Calculations on substitutional S on the C site (S_C) in 4H-SiC in P6_3mc (4H polytype, charge +1, spin 1/2, on the hexagonal site of C, about Cs symmetry, nucleus: Si with 4 C at 1.88 to 1.89 Å, 2.71 Å from the atom with the most spin, mean of 2 alike) with HSE06 (remark: rough, as it's sensitive to the k-mesh; the isotropic part lacks core polarization) yield a principal ²⁹Si hyperfine value (smallest in size) of -17.5 MHz, a principal ²⁹Si hyperfine value (middle in size) of -17.7 MHz and a principal ²⁹Si hyperfine value (largest in size) of -22.2 MHz.